We ran RPBE on an isolated Ga adatom on Ni(100) and found that its distance to the nearest Ni atom (at the easiest hop's saddle) is 2.39 Å, its height above the clean surface's outermost atom (at the easiest hop's saddle) is 2.02 Å, its Bader charge (at the easiest hop's saddle) is 0.31 e and its magnitude of its Hirshfeld spin moment (at the easiest hop's saddle) is 0.10 μB.